First-principles data

## Ru2CrSi [Fm-3m]
r²SCAN shifted to the HSE06 gap results
direct absorption coefficient at 589 nm: 52 per μm
ideal solar cell efficiency for a 0.5 μm thick absorber with direct absorption only: 11.7 %

## half-Heusler ScNiBi
r²SCAN shifted to the HSE06 gap + SOC results
direct absorption coefficient at 589 nm: 44 per μm
ideal solar cell efficiency for a 0.5 μm thick absorber with direct absorption only: 0.9 %

## cubic LaNiBi [F4̄3m]
r²SCAN shifted to the HSE06 gap + SOC results
direct absorption coefficient at 589 nm: 54 per μm
ideal solar cell efficiency for a 0.5 μm thick absorber with direct absorption only: 6.1 %

## Fr2MoBr6 [Fm-3m]
r²SCAN+U+rVV10 shifted to the HSE06 gap results
direct absorption coefficient at 589 nm: 4.8 per μm
ideal solar cell efficiency for a 0.5 μm thick absorber with direct absorption only: 24.8 %

## Ag3AuTe2 [I4132]
r²SCAN shifted to the HSE06 gap results
direct absorption coefficient at 589 nm: 23 per μm
ideal solar cell efficiency for a 0.5 μm thick absorber with direct absorption only: 17.7 %

## cubic ScAuPb [F4̄3m]
r²SCAN shifted to the HSE06 gap results
direct absorption coefficient at 589 nm: 63 per μm
ideal solar cell efficiency for a 0.5 μm thick absorber with direct absorption only: 1.3 %

## Cs2AgSbCl6 double perovskite [Fm-3m]
r²SCAN+rVV10 shifted to the HSE06 gap results
direct absorption coefficient at 589 nm: 0.00 per μm
ideal solar cell efficiency for a 0.5 μm thick absorber with direct absorption only: 1.5 %

## cubic AgAl₅Te₈ [F4̄3m]
r²SCAN+rVV10 shifted to the HSE06 gap results
direct absorption coefficient at 589 nm: 8.1 per μm
ideal solar cell efficiency for a 0.5 μm thick absorber with direct absorption only: 15.9 %

## cubic Fr₂AuSbCl₆ [Fm3̄m]
r²SCAN+rVV10 shifted to the HSE06 gap results
direct absorption coefficient at 589 nm: 0.00 per μm
ideal solar cell efficiency for a 0.5 μm thick absorber with direct absorption only: 5.1 %

## IrSb3 [Im-3]
r²SCAN shifted to the HSE06 gap results
direct absorption coefficient at 589 nm: 18 per μm
ideal solar cell efficiency for a 0.5 μm thick absorber with direct absorption only: 20.0 %

## cubic CuAl₅Se₈ [F4̄3m]
r²SCAN shifted to the HSE06 gap results
direct absorption coefficient at 589 nm: 2.8 per μm
ideal solar cell efficiency for a 0.5 μm thick absorber with direct absorption only: 22.5 %

## Ba2FeScO6 [Fm-3m]
r²SCAN+U shifted to the HSE06 gap results
direct absorption coefficient at 589 nm: 0.00 per μm
ideal solar cell efficiency for a 0.5 μm thick absorber with direct absorption only: 15.5 %

## cubic Fr₂MoCl₆ [Fm3̄m]
r²SCAN+U+rVV10 shifted to the HSE06 gap results
direct absorption coefficient at 589 nm: 0.00 per μm
ideal solar cell efficiency for a 0.5 μm thick absorber with direct absorption only: 15.8 %

## cubic InVF₃ [Pm3̄m]
r²SCAN+U shifted to the HSE06 gap results
direct absorption coefficient at 589 nm: 0.00 per μm
ideal solar cell efficiency for a 0.5 μm thick absorber with direct absorption only: 4.6 %

## cubic UVF₆ [Fm3̄m]
r²SCAN+U shifted to the HSE06 gap results
direct absorption coefficient at 589 nm: 3.9 per μm
ideal solar cell efficiency for a 0.5 μm thick absorber with direct absorption only: 16.0 %

## cubic Sr₂Ge [Fm3̄m]
r²SCAN shifted to the HSE06 gap results
direct absorption coefficient at 589 nm: 13 per μm
ideal solar cell efficiency for a 0.5 μm thick absorber with direct absorption only: 24.8 %

## γ-CuI [F-43m]
r²SCAN+rVV10 shifted to the HSE06 gap results
direct absorption coefficient at 589 nm: 0.00 per μm
ideal solar cell efficiency for a 0.5 μm thick absorber with direct absorption only: 7.7 %

## cubic Ni₂Sc₂O₇ [Fd3̄m]
r²SCAN+U shifted to the HSE06 gap results
direct absorption coefficient at 589 nm: 3.2 per μm
ideal solar cell efficiency for a 0.5 μm thick absorber with direct absorption only: 22.2 %

## cubic LiScPdSn [F4̄3m]
r²SCAN shifted to the HSE06 gap results
direct absorption coefficient at 589 nm: 31 per μm
ideal solar cell efficiency for a 0.5 μm thick absorber with direct absorption only: 12.2 %

## cubic ZnTa₄S₈ [F4̄3m]
r²SCAN shifted to the HSE06 gap results
direct absorption coefficient at 589 nm: 16 per μm
ideal solar cell efficiency for a 0.5 μm thick absorber with direct absorption only: 17.8 %

## cubic SrSnB₁₂ [Fm3̄m]
r²SCAN shifted to the HSE06 gap results
direct absorption coefficient at 589 nm: 0.024 per μm
ideal solar cell efficiency for a 0.5 μm thick absorber with direct absorption only: 3.3 %

## cubic Fr₃Sb [Fm3̄m]
r²SCAN+rVV10 shifted to the HSE06 gap results
direct absorption coefficient at 589 nm: 25 per μm
ideal solar cell efficiency for a 0.5 μm thick absorber with direct absorption only: 14.1 %

## vacancy-ordered double perovskite Rb2TeBr6 [Fm-3m]
r²SCAN+rVV10 shifted to the HSE06 gap results
direct absorption coefficient at 589 nm: 0.00 per μm
ideal solar cell efficiency for a 0.5 μm thick absorber with direct absorption only: 6.7 %

## cubic Fr₂AgSbCl₆ [Fm3̄m]
r²SCAN+rVV10 shifted to the HSE06 gap results
direct absorption coefficient at 589 nm: 0.00 per μm
ideal solar cell efficiency for a 0.5 μm thick absorber with direct absorption only: 1.5 %